Calculated properties

Calculations on the etch step (*O)SiF3 + HF(g) → *OH + SiF4(g) (HF breaking the last Si-O back bond; once the site has reacted with 2 HF) on amorphous SiO2 slab with an areal density of 4.1 OH per nm² (at a site where one Si atom starts bonded to F at 1.56, F at 1.57, F at 1.57, O at 1.60 Å, 1.45 nm² cell) with ωB97M-V//r2SCAN+rVV10 (remark: not checked against measurements; a better way to the gas may need less; one patch of a glass that a learned potential made; one site of one small amorphous model; the surface is metastable, as it has a lower form) yield an energy of the desorbed gaseous product relative to its adsorbed state of 0.38 eV.